Calculations on B1 aluminium nitride (+1.5% uniaxial strain along [001], other dimensions held) with rVV10 yield a reciprocal of the direction-averaged inverse hole effective mass of 0.625 m0, an energy relative to the unstrained structure of 2.184 meV/atom and a tension-positive uniaxial stress of 5.382 GPa.
Calculations on BiH3 [Ama2] with rev-vdW-DF2 yield a G_Hill of 3.08 GPa, a Hill Young's modulus E_H of 7.87 GPa and a ν_VRH of 0.278.